Calculated properties

ScZrRuCo (P4mm, #99)
functional: DFT-PBEsol
cell volume per atom: 15.8 Å³ per atom

NaBiSn2O6 (R3, #146)
functional: DFT-PBEsol
cell volume per atom: 13.0 Å³ per atom

Ti3MoGe2 (P-3m1, #164)
functional: DFT (r2SCAN)
cell volume per atom: 15.3 Å³ per atom

Os2S5 (C2/m, #12)
functional: MACE-MPA-0 (machine-learned potential)
cell volume per atom: 20.4 Å³ per atom